{"compound": "the reaction Al(CH3)3Cl* → Al(CH3)2Cl* + CH3* on Ru(0001)", "method": "RPBE//rev-vdW-DF2", "remark": "this method puts whole depositions too far uphill; a bond is so stretched that an adsorbate may be little more than its pieces", "Δ_rE for separately adsorbed species [eV]": 0.16}
{"compound": "gaseous AlF2(NH2)", "system": "name: amidodifluoroaluminium", "method": "binary-encounter-Bethe (BEB) theory on Hartree-Fock orbitals with an ωB97M-V threshold", "remark": "not checked against measurements", "k_ion (Maxwellian electrons, k_BT = 2 eV) [m³/s]": 6.8e-17, "k_ion (Maxwellian electrons, k_BT = 3 eV) [m³/s]": 6.4e-16, "k_ion (Maxwellian electrons, k_BT = 5 eV) [m³/s]": 5.1e-15, "k_ion (Maxwellian electrons, k_BT = 10 eV) [m³/s]": 3.3e-14}
{"compound": "Pca21-phase ZrO₂ doped with 6.25% La and 3.12% Si (cation-site basis) and containing 1.56% compensating O vacancies (O-site basis)", "system": "stress-free, one quasi-random Zr29La2SiO63 cell, lowest unconstrained path found for polarization reversal in 32 formula units", "method": "DFT (r2SCAN)", "remark": "not checked against measurements; its saddle is one of uniform reversal", "ferroelectric switching energy barrier [meV per formula unit]": 30.7}
{"compound": "the gas-phase dissociative ionization e⁻ + PtF2 → PtF + F⁺ + 2 e⁻", "method": "r2SCAN-D4//ωB97X-D3(BJ)", "remark": "not checked against measurements", "thermochemical threshold at 0 K [eV]": 22.63}
{"compound": "gaseous HfCpH", "system": "name: (cyclopentadienyl)hydridohafnium", "method": "ωB97X-D3(BJ)", "remark": "a ground state's spin is unsure; a structure keeps a stray imaginary mode", "ZPE correction [eV]": 2.412}
{"compound": "V₃CAs", "space_group": "#63", "system": "r2SCAN structure, axes a < c < b", "method": "LAK + Boltzmann transport with a constant relaxation time", "remark": "the same calculation in r2SCAN missed its lab check on Hall coefficients for a constant mean free path", "normal Hall coefficient at 295 K (low field along a, negative for n-type conduction) [×10⁻¹⁰ m³/C]": -2.68, "low-field ordinary Hall constant at 295 K for a field applied along the b direction (positive if hole-like) [×10⁻¹⁰ m³/C]": -0.474, "ordinary part of the weak-field Hall coefficient at 295 K for H//c (R_H < 0 if electron-like) [×10⁻¹⁰ m³/C]": -2.94, "ordinary ⟨R_H⟩ (295 K, B → 0, orientation average) [×10⁻¹⁰ m³/C]": -2.03}
{"compound": "CHCHCCHCHO adsorbed on Cu(111)", "method": "rev-vdW-DF2", "closest C(ads)–Cu(surf) contact [Å]": 1.97, "closest O(ads)–Cu(surf) contact [Å]": 1.98, "longest C–C bond in the adsorbed species [Å]": 1.44, "intra-adsorbate C–O bond length [Å]": 1.27}
{"compound": "gas-phase dissociation RhCp(CO)(PF3)⁻ → RhCp(CO) + PF3⁻", "method": "ωB97M-V//ωB97X-D3(BJ)", "remark": "not checked against measurements; a ground state's spin is unsure", "0 K dissociation energy [eV]": 3.35}